When C12H12O3S (P-1) is calculated with r2SCAN+rVV10, the electrons per atom (filled shells, C 2p) is 2.7, the band centre from the valence band top (filled shells, C 2p) is -5.35 eV, the electrons per atom (filled shells, H 1s) is 0.6, the band centre from the valence band top (filled shells, H 1s) is -5.99 eV, the electrons per atom (filled shells, O 2p) is 4.5 and the band centre from the valence band top (filled shells, O 2p) is -5.39 eV.

We ran r2SCAN on Mg3Ga4Al (Pmma) and found that its electrons per atom (filled shells, Ga 4s) is 1.4, its band centre from the Fermi level (filled shells, Ga 4s) is -5.88 eV, its electrons per atom (filled shells, Ga 4p) is 2.5, its band centre from the Fermi level (filled shells, Ga 4p) is -3.45 eV, its electrons per atom (filled shells, Al 3p) is 2.1 and its band centre from the Fermi level (filled shells, Al 3p) is -4.67 eV.

When EuIn2As2 (P63/mmc) is calculated with r2SCAN+rVV10, the electrons per atom (filled shells, As 4s) is 1.5, the band centre from the Fermi level (filled shells, As 4s) is -11.78 eV, the electrons per atom (filled shells, As 4p) is 3.8 and the band centre from the Fermi level (filled shells, As 4p) is -3.61 eV.

When C11H15CrN2O10 (C2/c) is calculated with r2SCAN+rVV10, the electrons per atom (filled shells, C 2p) is 2.5, the band centre from the valence band top (filled shells, C 2p) is -5.80 eV, the electrons per atom (filled shells, O 2p) is 4.8 and the band centre from the valence band top (filled shells, O 2p) is -4.57 eV.

When PtGe4 (P4/nbm) is calculated with r2SCAN, the electrons per atom (filled shells, Pt 5d) is 8.8, the band centre from the Fermi level (filled shells, Pt 5d) is -4.53 eV, the electrons per atom (filled shells, Ge 4s) is 1.6, the band centre from the Fermi level (filled shells, Ge 4s) is -8.06 eV, the electrons per atom (filled shells, Ge 4p) is 2.4 and the band centre from the Fermi level (filled shells, Ge 4p) is -4.12 eV.

When BiNiSe (P213) is calculated with r2SCAN, the electrons per atom (filled shells, Se 4p) is 4.6 and the band centre from the Fermi level (filled shells, Se 4p) is -3.95 eV.

We ran r2SCAN+rVV10 on C13H21NO3 (P21) and found that its electrons per atom (filled shells, N 2p) is 3.2 and its band centre from the valence band top (filled shells, N 2p) is -4.58 eV.

We ran r2SCAN on Sc6Sb5As (C2/m) and found that its electrons per atom (filled shells, Sc 3d) is 1.8, its band centre from the Fermi level (filled shells, Sc 3d) is -2.24 eV, its electrons per atom (filled shells, Sb 5s) is 1.6, its band centre from the Fermi level (filled shells, Sb 5s) is -9.34 eV, its electrons per atom (filled shells, Sb 5p) is 4.0 and its band centre from the Fermi level (filled shells, Sb 5p) is -2.49 eV.

When ZnCrPa2O8 (C2/m) is calculated with r2SCAN, the electrons per atom (filled shells, Zn 3d) is 9.9, the band centre from the valence band top (filled shells, Zn 3d) is -5.36 eV, the electrons per atom (filled shells, Cr 3d) is 3.9, the band centre from the valence band top (filled shells, Cr 3d) is -2.82 eV, the electrons per atom (filled shells, Pa 6d) is 1.6 and the band centre from the valence band top (filled shells, Pa 6d) is -3.87 eV.

When YMnSe3 (Pnma) is calculated with r2SCAN, the electrons per atom (filled shells, Y 4d) is 1.8, the electrons per atom (filled shells, Mn 3d) is 5.3, the band centre from the Fermi level (filled shells, Mn 3d) is -3.54 eV, the electrons per atom (filled shells, Se 4p) is 4.7 and the band centre from the Fermi level (filled shells, Se 4p) is -3.33 eV.

We ran r2SCAN on AgCuSbS4 (Imma) and found that its electrons per atom (filled shells, Ag 4d) is 9.7, its band centre from the Fermi level (filled shells, Ag 4d) is -3.86 eV, its electrons per atom (filled shells, Cu 3d) is 9.5, its band centre from the Fermi level (filled shells, Cu 3d) is -2.97 eV, its electrons per atom (filled shells, Sb 5s) is 1.5 and its band centre from the Fermi level (filled shells, Sb 5s) is -10.78 eV.

We ran r2SCAN+rVV10 on K2ZrTeS2 (Cmcm) and found that its electrons per atom (filled shells, K 3p) is 6.0, its band centre from the valence band top (filled shells, K 3p) is -13.89 eV, its electrons per atom (filled shells, Zr 4d) is 2.7, its electrons per atom (filled shells, Te 5s) is 1.8, its band centre from the valence band top (filled shells, Te 5s) is -9.80 eV and its electrons per atom (filled shells, Te 5p) is 4.8.

We ran r2SCAN on Pd4Cu3Al2 (P-3m1) and found that its electrons per atom (filled shells, Pd 4d) is 9.4, its band centre from the Fermi level (filled shells, Pd 4d) is -3.58 eV, its electrons per atom (filled shells, Cu 3d) is 9.8, its band centre from the Fermi level (filled shells, Cu 3d) is -2.73 eV, its electrons per atom (filled shells, Al 3p) is 2.2 and its band centre from the Fermi level (filled shells, Al 3p) is -4.09 eV.

When DyPdGe (Imm2) is calculated with r2SCAN, the electrons per atom (filled shells, Dy 5d) is 2.1, the band centre from the Fermi level (filled shells, Dy 5d) is -2.70 eV, the electrons per atom (filled shells, Pd 4d) is 9.2, the band centre from the Fermi level (filled shells, Pd 4d) is -3.55 eV, the electrons per atom (filled shells, Ge 4s) is 1.4 and the band centre from the Fermi level (filled shells, Ge 4s) is -8.92 eV.

When RbKPbO3 (C2/c) is calculated with r2SCAN, the electrons per atom (filled shells, Rb 4p) is 6.0, the band centre from the valence band top (filled shells, Rb 4p) is -9.58 eV, the electrons per atom (filled shells, K 3p) is 5.9, the band centre from the valence band top (filled shells, K 3p) is -11.66 eV, the electrons per atom (filled shells, Pb 6s) is 1.0 and the band centre from the valence band top (filled shells, Pb 6s) is -6.22 eV.

We ran r2SCAN+rVV10 on NaBaAgSnSe4 (I-4) and found that its electrons per atom (filled shells, Ag 4d) is 9.8, its band centre from the valence band top (filled shells, Ag 4d) is -3.56 eV, its electrons per atom (filled shells, Ba 5p) is 6.0, its band centre from the valence band top (filled shells, Ba 5p) is -13.29 eV, its electrons per atom (filled shells, Sn 5s) is 1.2 and its band centre from the valence band top (filled shells, Sn 5s) is -8.48 eV.

We ran r2SCAN on YTiIrO6 (C2/c) and found that its electrons per atom (filled shells, Y 4d) is 1.0, its band centre from the valence band top (filled shells, Y 4d) is -4.15 eV, its electrons per atom (filled shells, Ti 3d) is 1.9, its band centre from the valence band top (filled shells, Ti 3d) is -4.32 eV, its electrons per atom (filled shells, Ir 5d) is 6.3 and its band centre from the valence band top (filled shells, Ir 5d) is -4.47 eV.

We ran r2SCAN on NaGaH3BP2O10 (C2/c) and found that its electrons per atom (filled shells, Ga 4s) is 0.5, its band centre from the valence band top (filled shells, Ga 4s) is -7.00 eV, its electrons per atom (filled shells, Ga 4p) is 0.8, its band centre from the valence band top (filled shells, Ga 4p) is -4.73 eV, its electrons per atom (filled shells, H 1s) is 0.4 and its band centre from the valence band top (filled shells, H 1s) is -6.67 eV.

When Ag7Zn3 (C2/m) is calculated with r2SCAN, the electrons per atom (filled shells, Ag 4d) is 9.9, the band centre from the Fermi level (filled shells, Ag 4d) is -5.11 eV, the electrons per atom (filled shells, Zn 3d) is 10 and the band centre from the Fermi level (filled shells, Zn 3d) is -7.75 eV.

When SrPd2Al9 (P6/mmm) is calculated with r2SCAN, the electrons per atom (filled shells, Pd 4d) is 9.3, the band centre from the Fermi level (filled shells, Pd 4d) is -5.62 eV, the electrons per atom (filled shells, Al 3p) is 2.2 and the band centre from the Fermi level (filled shells, Al 3p) is -4.02 eV.

When YRhGa3Ge (I4mm) is calculated with r2SCAN, the electrons per atom (filled shells, Ga 4p) is 2.0, the band centre from the Fermi level (filled shells, Ga 4p) is -3.83 eV, the electrons per atom (filled shells, Ge 4s) is 1.3, the band centre from the Fermi level (filled shells, Ge 4s) is -8.75 eV, the electrons per atom (filled shells, Ge 4p) is 2.8 and the band centre from the Fermi level (filled shells, Ge 4p) is -3.25 eV.

When Ag2AuSbSe4 (I-4) is calculated with r2SCAN+rVV10, the electrons per atom (filled shells, Sb 5p) is 2.6, the electrons per atom (filled shells, Se 4p) is 4.6 and the band centre from the Fermi level (filled shells, Se 4p) is -3.45 eV.

When Zr2Al3Si2 (C2/m) is calculated with r2SCAN, the electrons per atom (filled shells, Zr 4d) is 3.4, the band centre from the Fermi level (filled shells, Zr 4d) is -2.83 eV, the electrons per atom (filled shells, Al 3p) is 2.1, the band centre from the Fermi level (filled shells, Al 3p) is -4.64 eV, the electrons per atom (filled shells, Si 3p) is 2.9 and the band centre from the Fermi level (filled shells, Si 3p) is -4.56 eV.

We ran r2SCAN on Ca2NiPd3As4 (P-4m2) and found that its electrons per atom (filled shells, As 4p) is 3.8 and its band centre from the Fermi level (filled shells, As 4p) is -3.83 eV.